First-principles data

crystal	symmetry	theory	remark	E_f [eV/atom]
InAlS2	P-1, #2	WC	-	-0.86
RhAg4	I4/m, #87	HSE06	-	0.15
IrCu2Al	F-43m	MACE-MPA-0 (machine-learned potential)	-	-0.32
Na4BrF3	Pm-3m, #221	PET-MAD-S 1.6 (machine-learned potential)	-	-2.48
In5Ga2As3P4	R3m, #160	vdW-DF3-opt2	doubtful: it includes the strain energy of another functional's geometry	-0.21
In3Al2P4N	R3m	r²SCAN+rVV10	-	-0.36
PtZn2Si	P63/mmc, #194	PET-OMat-S (machine-learned potential)	-	-0.33
MgZn3S2Se2	P3m1, #156	PET-OMAD-S (machine-learned potential)	-	-0.88
In5As3Sb2	R3m	HSE06	doubtful: it includes the strain energy of another functional's geometry	-0.28
Pt4Al3Ge	Pm	HSE06	doubtful: it relaxed to a cell whose proportions differ from the given one's by over 8%	-1.00
Mg2NH	R-3m, #166	PET-MAD-S 1.6+D3(BJ) (machine-learned potential)	-	-0.67
TiW2Sb	P42/mmc, #131	HSE06	-	0.02